Simulation summary

Q: What does r²SCAN+rVV10 give for the etch step (*C)3CH + H2O(g) → (*C)2CH(OH) + *CH (H2O breaking the C-C back bond) on H-terminated diamond(111), one H per top-layer C atom (lateral cell size: 0.88 nm²)?
A: The C-O distance at the transition state (a bond that the reaction forms) is 1.95 Å, the C-H distance at the transition state (a bond that the reaction forms) is 1.08 Å, the scissile O–H bond length in the transition structure is 2.03 Å, the scissile C–C bond length in the transition-state geometry is 2.37 Å and the lower bound for the imaginary wavenumber at the transition state is 493 cm^-1.